Calculated properties

Fe on Si's site in 3C-SiC in F-43m (3C polytype, charge +1, spin 1/2, about D2d symmetry, nucleus: Si with 4 C at 1.88 to 1.91 Å, 3.1 Å from the atom with the most spin, mean of 8 alike) was studied in HSE06 (remark: the ground state is unsure; may be spin-contaminated; the isotropic part lacks core polarization), where its ²⁹Si isotropic hf coupling (Axx + Ayy + Azz)/3 equals -11.5 MHz and its silicon-29 dipolar hyperfine coupling constant (A∥ − A_iso)/2 equals -0.79 MHz.